Calculated properties

- Ga2BN2P in Imm2, (100)-oriented surface, thickness t = 8.0 Å: HISS computed direct gap E_g,dir 2.982 eV
- BiSb3SeTe5 in Cm, sheet, 2 layers: HSE06@PBE computed direct gap E_g,dir 0.742 eV
- MgZnSi2O6 in C2/c: HSE12 computed direct gap E_g,dir 6.735 eV
- GaBNP in C2/m, 2D form, N = 5 layers: MS1 computed direct gap E_g,dir 2.303 eV
- ZnWN2 in P63/mmc, (11-20)-oriented surface, thickness t = 5.8 Å: r2SCAN meta-GGA computed direct gap E_g,dir 0.290 eV
- Cu2SiO3 in Cmc21, (110) surface, 14.0 Å film: DFT (PBEsol) computed direct gap E_g,dir 1.067 eV
- Ba2CaSeO6 in Fm-3m, (110) surface, 8.7 Å film: HSE06 hybrid DFT computed direct gap E_g,dir 3.213 eV
- MgPb3S2Se2 in R3m, (11-20)-oriented surface, thickness t = 10.3 Å: HISS+SOC computed direct gap E_g,dir 0.927 eV
- SnSi2Ge3 in Cmc21, (010)-oriented surface, hydrogen-terminated film, 10.5 Å thick: HSE06 hybrid DFT computed direct gap E_g,dir 0.620 eV
- Ga3Al2As3Sb2 in Cm, (010)-oriented surface, thickness t = 6.2 Å: r2SCAN+rVV10 computed direct gap E_g,dir 0.756 eV
- Hf4ZrS5Se5 in Cm, 2D form, N = 2 layers: HSE06+D3 computed direct gap E_g,dir 1.457 eV
- BiSF in P3m1, sheet, 1 layer: HSE12 computed direct gap E_g,dir 3.297 eV
- Tl2HgSnTe4 in I-42m, (100) surface, 4.2 Å film: WC computed direct gap E_g,dir 0.820 eV
- LiTaO3 in Cmcm: HSEsol computed direct gap E_g,dir 5.275 eV [lab value: LiTaO3 (R3c): smallest direct gap 4.9 eV (298 K)]
- Tl2Cu2GeTe4 in Fmm2: HSE06 hybrid DFT computed direct gap E_g,dir 0.778 eV
- BaZnTiSe4, (100) surface slab, about 12 Å thick, orientation given in the ordered crystal's axes, with tellurium in place of the outermost selenium: HISS computed direct gap E_g,dir 2.653 eV